Calculated properties

- Ru [P63/mmc], randomly placed Cu atoms on Ru sites, 6.2 per 100 lattice sites: DFT (PBEsol) typical Cu–Cu nearest-neighbor distance 3.55 Å, typical d_NN(Cu→Ru) 2.62 Å, typical Ru–Ru nearest-neighbor distance 2.60 Å